DFT results

Calculations on a Zn atom (bonded to 4 O at 1.96 to 2.05 Å) in amorphous InGaZnO4 (cooled at 3 K/ps) (defect-free, quenched sample 4) with r2SCAN with semicore states (remark: such values missed their lab check; a learned potential made the glass) yield a quadrupole coupling C_Q of ⁶⁷Zn of -22.2 MHz.